Simulation summary

Compound	Space group	System	Theory	Remark	²⁹Si isotropic hyperfine coupling constant [MHz]	Anisotropic HF interaction constant b for ²⁹Si (defined by A∥ = a + 2b) [MHz]
4H-silicon carbide	P6₃mc	Ga substituting for Si adjacent to vanadium substituting for Si, 4H polytype, charge -1, spin 1/2, on the hexagonal site of Si and the quasi-cubic site of Si, about Cs symmetry, nucleus: Si with 4 C at 1.84 to 1.90 Å, 3.12 Å from the atom with the most spin, mean of 2 alike	r2SCAN on HSE06 geometries	the isotropic part lacks core polarization	-32.4	-1.66